When interstitial H near the interface of Si3N4 on the polar faces of Al0.25Ga0.75N (5.7 Å into the amorphous Si3N4 from interface 2, the N face, (000-1), of Al0.25Ga0.75N against Si3N4, bonded to 1 N at charge +1, bonded to 1 Si at charge -1) is calculated with TASK (remark: one site in one model; one charge is only metastable; its rebonding leaves an atom further out short of a bond; the defect moves or rebonds away from this site; the H stays a proton, with its electrons on the stack's own atoms; its depth differs with its charge; the same calculation in HSE06 missed its lab check), the E(0/-1) − E_V, with E_V of Al0.25Ga0.75N is 0.22 eV.
We ran TASK on O on N's site with added H near the interface of Al2O3 on Al0.25Ga0.75N(0001) (3.6 Å into the Al0.25Ga0.75N from interface 1, the Ga face, (0001), of Al0.25Ga0.75N against Al2O3) (remark: one site in one model; a metastable level in HSE06; the passivant doesn't stay bonded at the defect; the same calculation in HSE06 missed its lab check) and found that its E(+2/+1) − E_V, with E_V of Al0.25Ga0.75N is 3.03 eV and its E(+1/0) − E_V, with E_V of Al0.25Ga0.75N is 0.60 eV.
When V_Ga near the interface of SiO2 on the polar faces of Al0.25Ga0.75N (0.8 Å into the Al0.25Ga0.75N from interface 1, the metal face, (0001), of Al0.25Ga0.75N against SiO2, at a site bonded to 3 N + 1 O) is calculated with HSE06 (remark: one site in one model; the defect moves or rebonds away from this site; includes a wider rearrangement of the stack; not converged with the cell's size; this method missed its lab check), the E(+3/+2) − E_V, with E_V of Al0.25Ga0.75N is 1.67 eV, the E_CBM(Al0.25Ga0.75N) − ε(+3/+2) is 2.05 eV, the (+3/+2) charge transition level above the VBM of amorphous SiO2 is 2.64 eV and the E_CBM(a-SiO2) − ε(+3/+2) is 4.83 eV.